Q: What does r2SCAN+U give for the strontium manganese fluoride SrMn2F6 (C2/m, monoclinic)?
A: The calculated band-gap energy is 3.7 eV.

Q: What does HSE06 give for KRaBi intermetallic (F-43m, cubic)?
A: The calculated band-gap energy is 0.9 eV.